Computed values

RPBE//r2SCAN+rVV10 predicts that a neutral Al atom on C's site in H-terminated diamond(110) (in-plane supercell area 1.07 nm²) (remark: r2SCAN+rVV10 missed its lab check) has a segregation energy from the fifth atomic layer to the top atomic layer (negative if favourable) of -3.51 eV, a segregation energy from the fifth atomic layer to the third atomic layer (negative if favourable) of -0.37 eV, a segregation energy from the fifth atomic layer to the fourth atomic layer (negative if favourable) of -0.08 eV and a segregation energy from the fifth atomic layer to the top atomic layer, with that site's H gone to the gas as ½ H2 (negative if favourable) of -2.84 eV.